- MoCl_ad → Mo_ad + Cl_ad on MoSi₂(112) (tetragonal, Si termination, preadsorbed O at 12.1 nm⁻²), A = 1.24 nm²: RPBE//rev-vdW-DF2 (remark: the layer has a lower arrangement that the search missed; the saddle has no imaginary mode on a rigid slab; the surface itself rearranges; the layer rearranges into a higher form than its reference, and a lower one may exist; may include a further rebuilding of the surface) energy of the transition state less that on the clean surface, both relative to the gas 1.26 eV
- reaction Rh(EtCp)* → Rh(cyclo[C(CHCH3)CHCHCHCH])* + H* on Rh(111) precovered with 4.0 N per nm², A = 1.01 nm²: r2SCAN+rVV10//rev-vdW-DF2 (remark: the same calculation in rev-vdW-DF2 missed its lab check on clean surfaces' barriers; the slab's lower magnetic state isn't used; it binds differently on the clean surface) energy of the transition state less that on the clean surface, both relative to the gas -0.13 eV
- NH₃* decomposition to NH₂* + H* over Ir(111) in the presence of coadsorbed ethylcyclopentadienyl (EtCp) at 1.9 nm⁻², A = 1.61 nm²: r2SCAN+rVV10//rev-vdW-DF2 (remark: the same calculation in rev-vdW-DF2 missed its lab check on clean surfaces' barriers; the clean surface's cell may differ in width) energy of the transition state less that on the clean surface, both relative to the gas 0.24 eV
- reaction Ru(chd)(CO)3* → Ru(CO)3* + chd* on Ru(0001) precovered with 1.3 chd per nm², 1.59 nm² cell, chd: 1,3-cyclohexadiene: r2SCAN+rVV10//rev-vdW-DF2 (remark: the same calculation in rev-vdW-DF2 missed its lab check on clean surfaces' barriers; the search may have missed a lower arrangement of the layer; the clean surface's value is doubtful) energy of the transition state less that on the clean surface, both relative to the gas -0.17 eV